First-principles data

Crystal; Space group; Case; Theory; Remark; Result
CuPN2; I-42d; -; B3LYP; -; volume 10 Å³ per atom
CaB2C6; #42; -; r2SCAN; -; volume 11 Å³ per atom
Ca3Al2Si2; #71; -; r2SCAN; -; energy of formation -0.5 eV per atom
Y5AsTe4; #166; -; r²SCAN+rVV10; -; "density 6.11 g/cm³; energy above competing phases 32 meV/atom; cohesive energy 5.11 eV/atom; states at Fermi level 0.49 per eV per atom"
Cu4AgZn5; P4/mmm; pair: Ag Cu; a learned potential; -; "cost of the cheapest exchange of two atoms by a learned potential, in cells that it relaxed and DFT didn't 0.26 eV; height of the lowest other order in the smallest cells, or in any if it lies clearly below the crystal, by a learned potential, in cells that it relaxed and DFT didn't 5 meV per atom"
Hg3TeS2; #44; -; r²SCAN+rVV10; -; "shear modulus 12 GPa; Young's modulus 34 GPa"
MgNi2Sn2; Cmcm; -; r2SCAN; -; calculated band gap 0.0 eV
Cu2ZnSiSe4; Pmn21; -; r²SCAN+rVV10; -; net moment 0.0 μB per atom
Ag3In(PO4)2; #12; -; r2SCAN; -; net moment 0.0 μB per atom
Ti4MoC4; #87; dilute Fe dopant; r2SCAN; -; "heat of solution of Fe 0.78 eV; heat of solution of Fe at saturation 0.78 eV; change of volume by one atom of Fe -2.5 Å³"
Ti5O2; C2/c; -; r2SCAN; -; calculated band gap 0.0 eV
CuAu-ordered In0.5Ga0.5Sb; -; substitutional Cd on the In site (CdIn); a hydrogen-like model (on r²SCAN+rVV10's band mass); a hydrogen-like estimate; "defect's acceptor level, above the valence-band top 0.02 eV; defect's deepest level, from the nearer band edge 0.02 eV"